Calculated properties

| Formula | Case | Theory | Remark | Highest occupied level relative to that of the wurtzite phase, aligned at the anions [eV] | ΔEc relative to wurtzite (anion-aligned) [eV] |
|---|---|---|---|---|---|
| rs-AlN with 12.5 cation% Mg and 12.5 cation% Ge | σ = 0, single SQS configuration, Al36Mg6Ge6N48 | HSE06 on r2SCAN+rVV10 geometries | not checked against measurements | -0.03 | 0.17 |
| (Hf, C)-codoped zb-Al0.75Sc0.25N (Hf on 4.17% of cation sites, C on 4.17% of anion sites) | σ = 0, single SQS configuration, Al34Sc12Hf2C2N46 | HSE06 on r2SCAN+rVV10 geometries | not checked against measurements | -0.01 | -0.64 |
| zinc blende ZnO with In on 12.5% of the cation sites and compensating vacancies on 6.25% of the cation sites | stress-free, one quasi-random Zn39In6O48 cell | HSE06 on r2SCAN+rVV10 geometries | not checked against measurements | 0.07 | -0.19 |
| rock salt AlN with Be on 4.17% of the cation sites and Si on 4.17% of the cation sites | stress-free, one quasi-random Al44Be2Si2N48 cell | HSE06 on r2SCAN+rVV10 geometries | not checked against measurements | 0.77 | 0.62 |
| zb-Al0.67Sc0.33N:Ca,Ti with Ca on 2.08% and Ti on 2.08% of cation sites | σ = 0, single SQS configuration, Al30Sc16TiCaN48 | HSE06 on r2SCAN+rVV10 geometries | not checked against measurements | 0.33 | -0.50 |
| rs-AlN with 2.08 cation% Li and 4.17 cation% Si | σ = 0, single SQS configuration, Al45Si2LiN48 | HSE06 on r2SCAN+rVV10 geometries | not checked against measurements | 0.10 | 0.75 |
| zinc blende Al0.75Sc0.25N with C on 4.17% of the anion sites and O on 4.17% of the anion sites | σ = 0, single SQS configuration, Al36Sc12C2N44O2 | HSE06 on r2SCAN+rVV10 geometries | not checked against measurements | -0.18 | -0.79 |
| h-BN-like Zn0.67Mg0.33O with 4.17% Al and 2.08% compensating vacancies on the cation sublattice, constrained to be planar | σ = 0, single SQS configuration, Zn29Mg16Al2O48 | HSE06 on r2SCAN+rVV10 geometries | not checked against measurements | -0.22 | 0.11 |
| (Be, O)-codoped zb-Al0.75Sc0.25N (Be on 8.33% of cation sites, O on 8.33% of anion sites) | σ = 0, single SQS configuration, Al32Sc12Be4N44O4 | HSE06 on r2SCAN+rVV10 geometries | not checked against measurements | -0.12 | -0.84 |
| halite-type AlN with yttrium replacing 8.33% of the host cations | σ = 0, single SQS configuration, Al44Y4N48 | HSE06 on r2SCAN+rVV10 geometries | not checked against measurements | 0.53 | 0.10 |
| Li-doped rocksalt Zn0.67Mg0.33O with 8.33% cation substitution and charge-compensating vacancies on 4.17% of the oxygen sites | σ = 0, single SQS configuration, Zn28Mg16Li4O46 | HSE06 on r2SCAN+rVV10 geometries | not checked against measurements | 0.45 | -0.12 |